First-principles data

## trigonal lithium hexafluorohafnate [P$\bar{3}$1m, No. 162]
HSE06, on the structure from r²SCAN results
ε$_{∞}$ (HSE06): 2.16

## NbPtSn [P63/mmc]
LDA results
cell volume per atom: 17 Å^3/atom

## tetragonal MnCoF$_{4}$ [P4/mmm, No. 123]
r²SCAN+U results
maximum local magnetic moment: 4.37 μB
volume magnetization μ$_{0M}$: 0.36 T
FM stabilisation energy against the most favourable competing order: -14 meV per magnetic atom

## rutile-type ZrO2 [P42/mnm]
r2SCAN results
largest principal effective mass of holes: 2.08 m0
vertical energy spacing from the valence band edge to the next band below: 0.55 eV
smallest splitting between the lowest and next conduction bands near the conduction band minimum: 0.00 eV
smallest energy separation to the next band among states near the valence band maximum: 0.53 eV

## rhombohedral iron oxyhydroxide [R3m, No. 160]
r²SCAN+rVV10 results
magnetization M: 0.0 μB per atom

## orthorhombic Ta$_{15}$HfO$_{35}$ [Amm2, No. 38], wavelength: 633, thickness: 10
r2SCAN results
a* value: 30
CIELAB yellow-blue coordinate b*: 11
chroma √(a*² + b*²): 32
solar absorptivity of a planar surface: 56 %
visible light transmission (VLT) at 10 nm film thickness: 88 %
spectral width of the hyperbolic region: 1.34 eV

## cubic TlTh$_{3}$N [Pm$\bar{3}$m, No. 221]
r2SCAN results
E$_{f}$: -0.8 eV per atom

## cubic RhBiS [P2$_{1}$3, No. 198]
HSE06 results
calculated energy band gap: 0.9 eV

## Li3CrF6 [Pna21]
PBE0 results
cell volume per atom: 10 Å^3/atom

## monoclinic InK$_{5}$B$_{6}$O$_{12}$ [C2, No. 5]
r2SCAN results
E$_{f}$: -2.4 eV per atom

## rhombohedral TlZnC$_{3}$N$_{3}$ [R$\bar{3}$c, No. 167]
r2SCAN results
density: 3.36 g/cm³
energy above the lowest-energy combination of other phases: 377 meV per atom
E$_{coh}$: 4.80 eV per atom

## trigonal TiGa$_{5}$Sm$_{3}$O$_{14}$ [P3, No. 143]
r2SCAN results
remark: 4f levels left out
calculated minimum direct band gap: 3.82 eV

## 2H beta-gallium selenide
rev-vdW-DF2 results
density: 4.91 g/cm³
energy above the lowest-energy combination of other phases: -67 meV per atom
observed: density = 5.03 g/cm³ (hexagonal)

## CaSb2 [P21/m]
r2SCAN results
cell volume per atom: 29 Å^3/atom

## tetragonal hafnium oxydifluoride [P4/mmm, No. 123]
r2SCAN results
cell volume per atom: 17 Å^3/atom

## rhombohedral GaIr$_{2}$Li$_{5}$Si$_{2}$ [R$\bar{3}$m, No. 166]
r2SCAN results
E$_{f}$: -0.5 eV per atom